PBE gives chalcopyrite beryllium silicon nitride (1 1 0) (10.1 Å thick layer) an E_vac − E_CBM of 3.70 eV. PBE0@PBE predicts that an isolated sheet of 2H-WSSe (1-layer) (remark: doubtful) has an E_vac − E_CBM of 2.64 eV. PBE predicts that the (001) surface of rock-salt AgCl (Fm-3m) (16.8 Å film) has an E_vac − E_CBM of 4.54 eV. As measured, AgCl (Fm-3m) has an electron affinity of 3 eV. r2SCAN+rVV10 gives an isolated sheet of chromium oxybromide (CrOBr) (Pmmn) (2-layer stack) an E_vac − E_CBM of 4.78 eV. PBE+D3(BJ) predicts that the (010) surface of orthorhombic CsPbBr3 (Pnma) (6.8 Å film) has an E_vac − E_CBM of 2.17 eV. rSCAN predicts that a (1 1 1) slab of diamond (carbon) (8.2-Å-thick slab passivated with hydrogen) has an E_vac − E_CBM of 0.65 eV. PBE+D3(BJ) predicts that the (100) surface of alpha-cristobalite SiO2 (P41212) (5.1 Å film) has an E_vac − E_CBM of 2.95 eV. Experimentally, SiO2 (phase not stated) has an electron affinity of 0.9 eV. PBE gives alpha-vanadium pentoxide (0 1 0) (17.5 Å thick layer) an E_vac − E_CBM of 5.55 eV. Experimentally, V2O5 (Pmmn) has an electron affinity of 6.46 eV.